HSE06 on r2SCAN geometries run on InGaZnO4 in the amorphous phase, In atom (bonded to 5 O; 2.30 Å from the defect) at an O vacancy holding two H (charge +2; as one H on metal and a hydroxyl; the missing O was bonded to 3 In; nearest metals In at 2.0 Å, In at 2.1 Å, In at 2.3 Å, Zn at 3.1 Å and In at 3.2 Å) (remark: such values missed their lab check, which had only other elements; a learned potential made the glass) finished: ¹¹⁵In quadrupolar coupling constant C_Q = 355 MHz